Computed values

## CN adsorbed on α-cristobalite SiO$_2$(101) with 4.9 × 10¹⁴ single silanols per cm², coverage 0.61 per nm², reacted: CHNO (with OH from the surface, on Si)
ωB97M-V//r²SCAN+rVV10 results
remark: the same calculation in r2SCAN+rVV10 missed its lab check; other products may be lower
reactive adsorption energy from the gas (negative if exothermic): -1.62 eV